Simulation summary

Formula; Method; Result
the insertion of SiCl2 into ClH2Si-Cl; MP2 (PySCF); "E_bind of the complex 14.65 kJ mol⁻¹; barrier to insertion 35.39 kJ mol⁻¹; overall reaction energy -145.03 kJ mol⁻¹"
a Σ11(113) grain boundary in Rh with C for its tight atom; r²SCAN; "mean segregation energy ΔE_seg per point defect 0.53 eV; specific grain-boundary energy 1.21 J/m2; grain boundary expansion 0.939 angstrom"
O-decorated Σ19(331) Cu grain boundary (boundary model 2, interstitial site 1); LDA (VASP, on a learned potential's structure, mesh ang: 32); "mean segregation energy ΔE_seg per point defect -1.01 eV; specific grain-boundary energy 0.67 J/m2"
a-Mo₀.₃₃Si₀.₆₇/Si interface model 2 with Sn_Si in plane 3 (site 1, 4 Si in the first shell); r²SCAN; "dopant-induced volume change ΔV 7.58 Å³; E_res after dopant removal -0.0010 eV; absolute residual volume change after dopant removal 0.63 Å³"
arsenic dopant replacing silicon at film site 3, next to 3 Y and 3 Si atoms, in sample 4 of an amorphous Y₀.₃₃Si₀.₆₇ contact to silicon; HSE06 + SOC; "segregation energy relative to the bulk -1.35 eV; ΔSBH for electrons 0.142 eV"
As for Si in the film (site 8, with 6 Ti and 2 Si as neighbours) at a contact of amorphous Ti0.62Si0.38 on Si, sample 1; r²SCAN (our DFT code, on VASP's structure); "segregation energy relative to the bulk -0.68 eV; ΔSBH for electrons -0.036 eV"
Σ13(320) grain boundary in Cu with C at interstitial site 2 and S at the roomy substitutional site; LDA (CP2K, on a learned potential's structure); RA product 0.918 fΩ m²
(101̄3) grain boundary in Ru with interstitial O at site 1; r²SCAN; "mean segregation energy ΔE_seg per point defect -1.30 eV; grain boundary expansion 0.447 angstrom"